Relaxed structures from a DFT study of interstitial Fe at the Frank partial of vacancy type in Si (Fd-3m)

They can include metastable forms and reference structures, such as a clean host or a free molecule. Learned potentials proposed many of the starting structures, and made any amorphous part.

The defect in the dipole's cell (FeSi616, net moment 2 μB), relaxed in r2SCAN:
617
Lattice="21.269 -20.057 -2.2998 19.0102 20.057 1.6686 0 0 15.3992" pbc="T T T"
Si 31.864 -7.055 -0.554
Si 34.04 -6.049 -0.586
Si 34.051 -3.654 -0.609
Si 29.591 -3.151 -0.607
Si 36.284 -2.789 -0.619
Si 22.996 -13.382 -0.36
Si 23.028 -11.029 -0.365
Si 29.715 -10.594 -0.446
Si 25.256 -10.156 -0.393
Si 25.29 -7.796 -0.394
Si 20.736 -7.296 -0.356
Si 27.479 -6.792 -0.432
Si 20.732 -4.989 -0.351
Si 27.51 -4.415 -0.417
Si 22.933 -4.209 -0.359
Si 18.599 -1.135 -0.365
Si 18.436 -17.278 -0.337
Si 20.71 -16.523 -0.345
Si 20.74 -14.172 -0.34
Si 16.173 -13.331 -0.301
Si 16.193 -10.966 -0.294
Si 18.477 -10.344 -0.329
Si 18.496 -8.024 -0.336
Si 14.019 -6.882 -0.294
Si 14.037 -4.548 -0.329
Si 16.343 -4.17 -0.344
Si 22.761 -1.928 -0.29
Si 11.76 -9.716 -0.195
Si 11.73 -7.328 -0.164
Si 24.866 -1.092 -0.229
Si 7.36 -6.053 -0.086
Si 24.816 1.174 -0.13
Si 7.394 -3.635 -0.044
Si 9.664 -2.886 -0.048
Si 2.821 -0.379 0.043
Si 27.08 1.459 -0.028
Si 7.314 0.441 0.13
Si 9.55 -0.348 0.241
Si 30.697 0.308 1.109
Si 32.959 -0.439 1.201
Si 30.738 -3.897 1.326
Si 32.916 -2.875 1.315
Si 13.181 -1.368 1.276
Si 39.704 -0.378 1.305
Si 37.457 0.394 1.283
Si 30.586 2.884 1.341
Si 30.724 -6.324 1.371
Si 15.459 -1.138 1.433
Si 32.865 3.643 1.379
Si 32.902 6.066 1.409
Si 26.37 -13.253 1.537
Si 26.398 -10.876 1.526
Si 28.578 -9.877 1.485
Si 28.615 -7.487 1.48
Si 24.129 -7.126 1.539
Si 26.325 -3.834 1.531
Si 15.432 1.127 1.531
Si 28.553 7.358 1.477
Si 28.521 9.744 1.514
Si 21.861 -17.285 1.577
Si 24.12 -16.487 1.569
Si 17.314 -14.127 1.614
Si 24.142 -14.123 1.561
Si 19.593 -13.422 1.589
Si 19.623 -11.083 1.591
Si 21.878 -10.311 1.565
Si 15.106 -10.099 1.639
Si 21.901 -7.977 1.563
Si 15.107 -7.753 1.626
Si 17.397 -7.243 1.592
Si 17.42 -4.944 1.582
Si 24.134 -4.796 1.555
Si 19.639 -4.225 1.577
Si 12.967 -3.656 1.594
Si 19.614 -1.919 1.569
Si 21.757 -1.146 1.632
Si 17.539 1.949 1.606
Si 26.242 4.577 1.621
Si 26.268 6.911 1.6
Si 21.8 10.361 1.647
Si 24.081 10.983 1.611
Si 24.096 13.344 1.622
Si 12.832 -10.65 1.713
Si 26.098 -1.533 1.687
Si 21.705 1.154 1.685
Si 17.356 4.228 1.679
Si 23.942 4.19 1.657
Si 12.774 4.421 1.739
Si 19.555 5.007 1.668
Si 19.546 7.314 1.674
Si 14.992 7.807 1.714
Si 21.784 8.043 1.652
Si 15.024 10.166 1.715
Si 17.252 11.043 1.685
Si 17.283 13.396 1.683
Si 19.538 14.188 1.661
Si 19.567 16.539 1.669
Si 21.84 17.294 1.66
Si 8.415 -6.998 1.822
Si 10.659 -6.37 1.786
Si 10.663 -3.951 1.835
Si 23.848 1.923 1.791
Fe 28.313 2.396 1.775
Si 12.802 6.798 1.754
Si 10.567 10.598 1.768
Si 3.979 -3.55 1.91
Si 6.25 -2.801 1.898
Si 3.995 2.803 1.944
Si 10.693 3.147 1.933
Si 6.231 3.663 1.935
Si 6.241 6.058 1.91
Si 8.419 7.058 1.878
Si 6.197 -0.387 2.029
Si 3.96 0.41 1.98
Si 27.764 0.111 2.094
Si 10.568 0.68 2.223
Si 29.75 -0.733 3.02
Si 12.607 -0.12 3.143
Si 34.079 0.394 3.149
Si 34.053 -3.657 3.242
Si 36.285 -2.79 3.23
Si 36.319 -0.396 3.196
Si 31.864 -7.055 3.297
Si 34.041 -6.051 3.265
Si 29.609 -3.179 3.263
Si 34.022 2.809 3.282
Si 36.294 3.566 3.262
Si 29.715 -10.594 3.404
Si 27.478 -6.791 3.417
Si 27.511 -4.414 3.435
Si 16.456 -1.901 3.379
Si 29.624 3.991 3.363
Si 29.605 6.401 3.382
Si 31.855 7.016 3.352
Si 18.437 -17.278 3.512
Si 20.71 -16.523 3.504
Si 20.74 -14.172 3.509
Si 22.996 -13.382 3.489
Si 16.182 -13.324 3.547
Si 23.028 -11.029 3.485
Si 18.481 -10.339 3.521
Si 25.256 -10.156 3.456
Si 18.5 -8.02 3.513
Si 25.29 -7.797 3.456
Si 20.74 -7.292 3.493
Si 20.737 -4.984 3.498
Si 14.037 -4.549 3.52
Si 16.343 -4.17 3.506
Si 22.939 -4.203 3.489
Si 18.598 -1.136 3.483
Si 18.546 1.164 3.534
Si 14.223 1.583 3.45
Si 25.175 7.773 3.533
Si 25.172 10.118 3.527
Si 27.445 10.671 3.459
Si 16.199 -10.961 3.555
Si 14.019 -6.883 3.556
Si 22.783 -1.921 3.555
Si 24.895 -1.087 3.618
Si 20.688 1.937 3.597
Si 27.312 3.705 3.58
Si 13.973 3.868 3.639
Si 20.649 4.243 3.588
Si 16.161 4.82 3.614
Si 22.865 4.965 3.581
Si 16.159 7.147 3.631
Si 22.886 7.263 3.572
Si 18.384 7.996 3.604
Si 18.403 10.329 3.605
Si 13.883 10.886 3.646
Si 20.656 11.101 3.578
Si 13.911 13.263 3.636
Si 20.684 13.44 3.581
Si 16.138 14.137 3.611
Si 22.961 14.144 3.556
Si 16.159 16.501 3.605
Si 18.416 17.301 3.596
Si 11.758 -9.717 3.655
Si 11.729 -7.329 3.686
Si 24.889 1.181 3.723
Si 11.666 7.493 3.691
Si 11.704 9.882 3.687
Si 7.36 -6.053 3.764
Si 7.394 -3.635 3.806
Si 9.664 -2.886 3.802
Si 9.56 6.325 3.801
Si 2.821 -0.378 3.892
Si 0.574 0.395 3.869
Si 27.18 1.385 3.93
Si 7.366 2.877 3.863
Si 9.547 3.894 3.851
Si 7.314 0.441 3.98
Si 9.549 -0.348 4.091
Si 30.756 0.344 4.963
Si 13.181 -1.369 5.125
Si 32.985 -0.435 5.06
Si 37.458 0.394 5.133
Si 30.729 -6.333 5.231
Si 30.75 -3.91 5.189
Si 32.922 -2.873 5.167
Si 39.705 -0.378 5.155
Si 30.621 2.888 5.224
Si 32.885 3.649 5.224
Si 28.578 -9.876 5.335
Si 28.615 -7.486 5.33
Si 15.459 -1.138 5.282
Si 32.917 6.07 5.257
Si 28.548 7.356 5.334
Si 21.861 -17.285 5.426
Si 24.12 -16.486 5.419
Si 24.141 -14.123 5.411
Si 19.595 -13.421 5.439
Si 26.37 -13.253 5.387
Si 19.624 -11.082 5.44
Si 26.397 -10.876 5.376
Si 21.878 -10.312 5.414
Si 21.9 -7.979 5.413
Si 17.398 -7.242 5.441
Si 24.126 -7.132 5.389
Si 17.421 -4.944 5.431
Si 24.128 -4.803 5.405
Si 19.64 -4.225 5.425
Si 26.317 -3.852 5.383
Si 12.967 -3.656 5.444
Si 19.618 -1.919 5.414
Si 15.433 1.127 5.38
Si 28.519 9.742 5.368
Si 17.318 -14.125 5.464
Si 15.109 -10.097 5.488
Si 15.108 -7.752 5.475
Si 21.762 -1.147 5.474
Si 21.712 1.152 5.524
Si 17.54 1.949 5.455
Si 17.357 4.228 5.528
Si 23.928 4.189 5.511
Si 26.227 4.572 5.501
Si 19.556 5.007 5.517
Si 26.26 6.907 5.454
Si 19.547 7.314 5.524
Si 21.785 8.042 5.501
Si 21.8 10.36 5.497
Si 17.251 11.044 5.535
Si 24.081 10.981 5.46
Si 24.096 13.343 5.471
Si 17.282 13.396 5.532
Si 19.537 14.189 5.511
Si 19.566 16.539 5.518
Si 21.839 17.295 5.509
Si 12.835 -10.649 5.561
Si 10.659 -6.37 5.636
Si 26.085 -1.561 5.558
Si 23.857 1.917 5.624
Si 12.773 4.421 5.588
Si 12.801 6.799 5.603
Si 14.991 7.807 5.563
Si 15.024 10.167 5.565
Si 10.567 10.598 5.619
Si 8.414 -6.997 5.673
Si 10.663 -3.951 5.685
Si 6.25 -2.8 5.748
Si 8.419 7.058 5.728
Si 3.979 -3.548 5.758
Si 3.96 0.41 5.83
Si 3.995 2.803 5.794
Si 10.692 3.147 5.782
Si 6.231 3.663 5.785
Si 6.24 6.058 5.76
Si 6.197 -0.387 5.879
Si 27.714 0.124 5.904
Si 10.568 0.68 6.073
Si 29.739 -0.685 6.828
Si 12.606 -0.12 6.992
Si 34.094 0.401 7.006
Si 34.043 -6.051 7.116
Si 34.056 -3.655 7.094
Si 29.601 -3.15 7.098
Si 36.288 -2.79 7.082
Si 36.328 -0.395 7.051
Si 34.033 2.816 7.129
Si 36.301 3.568 7.114
Si 31.868 -7.06 7.152
Si 16.458 -1.901 7.227
Si 29.624 3.966 7.182
Si 29.623 6.389 7.23
Si 31.866 7.018 7.198
Si 22.997 -13.381 7.339
Si 23.028 -11.029 7.335
Si 29.715 -10.594 7.254
Si 25.257 -10.155 7.306
Si 25.291 -7.795 7.307
Si 20.737 -7.296 7.343
Si 27.481 -6.79 7.268
Si 20.731 -4.989 7.348
Si 27.513 -4.412 7.285
Si 22.931 -4.211 7.339
Si 18.601 -1.136 7.329
Si 14.222 1.583 7.298
Si 27.445 10.672 7.309
Si 18.44 -17.277 7.365
Si 20.713 -16.522 7.355
Si 20.741 -14.172 7.36
Si 16.184 -13.324 7.398
Si 16.199 -10.961 7.405
Si 18.481 -10.341 7.371
Si 18.498 -8.022 7.363
Si 14.02 -6.882 7.405
Si 14.038 -4.548 7.37
Si 16.344 -4.17 7.355
Si 22.76 -1.931 7.407
Si 18.551 1.164 7.38
Si 20.695 1.936 7.441
Si 27.32 3.671 7.414
Si 20.645 4.242 7.44
Si 22.859 4.965 7.437
Si 22.885 7.263 7.423
Si 25.173 7.774 7.386
Si 25.172 10.119 7.377
Si 20.655 11.102 7.426
Si 20.683 13.441 7.43
Si 22.96 14.146 7.403
Si 18.417 17.301 7.446
Si 11.76 -9.717 7.503
Si 11.73 -7.328 7.535
Si 24.868 -1.109 7.475
Si 13.972 3.868 7.488
Si 16.16 4.82 7.462
Si 16.158 7.147 7.479
Si 11.667 7.493 7.541
Si 18.383 7.997 7.452
Si 11.704 9.882 7.538
Si 18.402 10.33 7.454
Si 13.883 10.885 7.497
Si 13.912 13.262 7.487
Si 16.138 14.137 7.461
Si 16.16 16.5 7.455
Si 7.36 -6.051 7.613
Si 24.84 1.157 7.579
Si 7.394 -3.633 7.656
Si 9.664 -2.885 7.651
Si 2.821 -0.379 7.742
Si 0.574 0.395 7.72
Si 7.366 2.877 7.713
Si 9.548 3.894 7.701
Si 9.56 6.325 7.651
Si 7.314 0.441 7.83
Si 27.118 1.384 7.754
Si 9.55 -0.347 7.941
Si 30.741 0.357 8.801
Si 32.975 -0.429 8.902
Si 30.74 -3.892 9.03
Si 32.919 -2.868 9.015
Si 13.183 -1.368 8.975
Si 39.708 -0.378 9.007
Si 37.462 0.395 8.986
Si 30.725 -6.322 9.075
Si 15.462 -1.138 9.131
Si 30.619 2.901 9.069
Si 32.887 3.651 9.069
Si 32.92 6.072 9.107
Si 26.37 -13.252 9.237
Si 26.398 -10.876 9.226
Si 28.578 -9.876 9.186
Si 28.616 -7.486 9.181
Si 24.125 -7.133 9.239
Si 26.314 -3.854 9.233
Si 15.433 1.127 9.226
Si 28.553 7.349 9.18
Si 28.522 9.739 9.214
Si 21.861 -17.285 9.278
Si 24.12 -16.486 9.27
Si 17.317 -14.125 9.315
Si 24.141 -14.123 9.261
Si 19.595 -13.422 9.289
Si 19.623 -11.083 9.291
Si 21.877 -10.313 9.264
Si 15.108 -10.097 9.338
Si 21.898 -7.98 9.263
Si 15.107 -7.752 9.325
Si 17.397 -7.242 9.291
Si 17.419 -4.944 9.281
Si 24.125 -4.805 9.255
Si 19.637 -4.225 9.276
Si 12.968 -3.656 9.293
Si 19.61 -1.919 9.266
Si 21.752 -1.147 9.328
Si 17.54 1.949 9.299
Si 26.247 4.571 9.332
Si 26.264 6.906 9.303
Si 21.781 8.045 9.349
Si 21.798 10.363 9.345
Si 24.078 10.99 9.305
Si 24.094 13.349 9.318
Si 12.835 -10.649 9.411
Si 26.071 -1.566 9.41
Si 21.699 1.153 9.38
Si 17.353 4.228 9.377
Si 23.942 4.189 9.356
Si 12.774 4.421 9.438
Si 19.55 5.008 9.365
Si 19.544 7.315 9.372
Si 14.992 7.807 9.413
Si 15.024 10.166 9.415
Si 17.252 11.043 9.385
Si 17.283 13.396 9.382
Si 19.537 14.189 9.361
Si 19.567 16.539 9.368
Si 21.839 17.294 9.359
Si 8.415 -6.996 9.521
Si 10.66 -6.369 9.485
Si 10.664 -3.95 9.534
Si 23.841 1.919 9.483
Si 12.802 6.798 9.453
Si 10.569 10.595 9.472
Si 3.979 -3.549 9.609
Si 6.25 -2.8 9.598
Si 3.994 2.803 9.644
Si 10.693 3.146 9.632
Si 6.23 3.663 9.635
Si 6.24 6.058 9.61
Si 8.419 7.058 9.578
Si 6.197 -0.387 9.729
Si 27.686 0.136 9.735
Si 3.96 0.41 9.68
Si 10.569 0.68 9.923
Si 29.718 -0.673 10.664
Si 12.609 -0.119 10.842
Si 34.053 -3.653 10.942
Si 29.593 -3.141 10.945
Si 36.286 -2.789 10.931
Si 36.321 -0.394 10.898
Si 34.084 0.401 10.853
Si 31.865 -7.055 10.997
Si 34.041 -6.049 10.964
Si 34.028 2.816 10.979
Si 36.298 3.567 10.964
Si 29.619 3.969 11.031
Si 31.866 7.019 11.047
Si 29.715 -10.594 11.104
Si 27.48 -6.79 11.118
Si 27.51 -4.411 11.134
Si 16.456 -1.901 11.078
Si 14.227 1.583 11.149
Si 29.623 6.391 11.081
Si 18.434 -17.278 11.216
Si 20.709 -16.523 11.206
Si 20.74 -14.172 11.21
Si 22.996 -13.382 11.189
Si 16.181 -13.325 11.248
Si 23.028 -11.029 11.185
Si 18.479 -10.342 11.221
Si 25.256 -10.155 11.156
Si 18.497 -8.023 11.213
Si 25.29 -7.796 11.156
Si 20.736 -7.297 11.193
Si 20.73 -4.99 11.198
Si 14.037 -4.548 11.22
Si 16.343 -4.17 11.206
Si 22.93 -4.212 11.189
Si 18.598 -1.135 11.182
Si 18.539 1.164 11.23
Si 25.167 7.794 11.22
Si 25.169 10.133 11.219
Si 27.446 10.673 11.155
Si 16.197 -10.962 11.255
Si 14.02 -6.882 11.255
Si 22.753 -1.933 11.259
Si 24.86 -1.109 11.327
Si 20.678 1.939 11.29
Si 27.314 3.676 11.258
Si 13.973 3.867 11.338
Si 20.644 4.245 11.285
Si 16.161 4.819 11.313
Si 22.858 4.97 11.274
Si 16.159 7.146 11.33
Si 22.883 7.267 11.269
Si 18.384 7.996 11.304
Si 18.403 10.329 11.305
Si 13.884 10.885 11.347
Si 20.656 11.101 11.277
Si 13.913 13.262 11.337
Si 20.684 13.44 11.281
Si 16.139 14.137 11.312
Si 22.96 14.144 11.255
Si 16.162 16.5 11.306
Si 18.418 17.301 11.297
Si 11.76 -9.715 11.353
Si 11.73 -7.327 11.385
Si 24.833 1.157 11.432
Si 11.668 7.491 11.392
Si 11.706 9.879 11.389
Si 7.36 -6.052 11.463
Si 7.394 -3.634 11.505
Si 9.664 -2.886 11.501
Si 9.56 6.325 11.501
Si 2.822 -0.379 11.593
Si 0.575 0.395 11.571
Si 27.111 1.387 11.6
Si 7.366 2.877 11.563
Si 9.548 3.894 11.551
Si 7.314 0.441 11.679
Si 9.55 -0.347 11.79
Si 30.726 0.351 12.652
Si 13.182 -1.368 12.825
Si 32.965 -0.431 12.75
Si 37.457 0.395 12.835
Si 30.724 -6.322 12.922
Si 30.738 -3.892 12.874
Si 32.916 -2.869 12.863
Si 39.705 -0.378 12.856
Si 30.61 2.894 12.914
Si 32.878 3.649 12.919
Si 28.578 -9.876 13.035
Si 28.616 -7.486 13.03
Si 15.46 -1.138 12.983
Si 32.917 6.07 12.957
Si 28.549 7.357 13.026
Si 21.862 -17.285 13.127
Si 24.12 -16.486 13.119
Si 24.142 -14.123 13.111
Si 19.592 -13.424 13.14
Si 26.37 -13.252 13.087
Si 19.621 -11.084 13.141
Si 26.398 -10.876 13.075
Si 21.876 -10.314 13.115
Si 21.897 -7.981 13.113
Si 17.396 -7.243 13.141
Si 24.124 -7.133 13.089
Si 17.419 -4.945 13.131
Si 24.124 -4.806 13.105
Si 19.638 -4.225 13.127
Si 26.312 -3.853 13.083
Si 12.968 -3.656 13.143
Si 19.611 -1.919 13.118
Si 15.433 1.127 13.08
Si 26.222 4.623 13.141
Si 26.253 6.942 13.135
Si 28.522 9.744 13.062
Si 17.313 -14.128 13.165
Si 15.106 -10.098 13.188
Si 15.107 -7.753 13.175
Si 21.752 -1.144 13.181
Si 21.687 1.157 13.225
Si 17.541 1.949 13.156
Si 17.357 4.228 13.228
Si 23.93 4.199 13.199
Si 19.556 5.007 13.217
Si 19.547 7.314 13.223
Si 21.784 8.043 13.2
Si 21.8 10.361 13.196
Si 17.252 11.043 13.235
Si 24.081 10.984 13.159
Si 24.096 13.345 13.171
Si 17.283 13.395 13.233
Si 19.538 14.188 13.211
Si 19.567 16.539 13.219
Si 21.84 17.294 13.21
Si 12.833 -10.649 13.26
Si 10.659 -6.37 13.335
Si 26.071 -1.564 13.255
Si 23.823 1.929 13.324
Si 12.774 4.42 13.288
Si 12.803 6.797 13.304
Si 14.992 7.806 13.263
Si 15.025 10.166 13.265
Si 10.568 10.598 13.319
Si 8.415 -6.996 13.371
Si 10.664 -3.951 13.384
Si 6.25 -2.801 13.448
Si 8.419 7.058 13.427
Si 3.98 -3.55 13.459
Si 3.961 0.409 13.53
Si 3.996 2.803 13.494
Si 10.692 3.146 13.482
Si 6.231 3.663 13.485
Si 6.241 6.058 13.46
Si 6.198 -0.387 13.579
Si 27.69 0.132 13.578
Si 10.568 0.68 13.773
Si 29.705 -0.694 14.517
Si 36.316 -0.395 14.747
Si 12.607 -0.12 14.692
Si 34.076 0.397 14.702
Si 34.015 2.811 14.83
Si 36.289 3.565 14.817
Si 16.456 -1.9 14.929
Si 29.598 3.979 14.858
Si 29.615 6.396 14.927
Si 31.861 7.017 14.895
Si 14.224 1.582 15
Si 27.274 3.731 15.047
Si 27.445 10.673 15.006
Si 18.547 1.165 15.086
Si 20.689 1.938 15.149
Si 20.649 4.244 15.139
Si 22.865 4.967 15.132
Si 22.885 7.265 15.123
Si 25.173 7.779 15.083
Si 25.171 10.123 15.077
Si 20.657 11.101 15.127
Si 20.684 13.439 15.131
Si 22.961 14.144 15.105
Si 18.417 17.302 15.147
Si 13.974 3.867 15.188
Si 16.162 4.82 15.163
Si 16.159 7.147 15.18
Si 11.667 7.492 15.241
Si 18.385 7.996 15.154
Si 11.705 9.881 15.237
Si 18.404 10.329 15.155
Si 13.884 10.886 15.196
Si 13.912 13.262 15.186
Si 16.138 14.137 15.161
Si 16.16 16.501 15.155
Si 0.574 0.394 15.42
Si 7.366 2.877 15.413
Si 9.548 3.894 15.401
Si 9.56 6.325 15.351
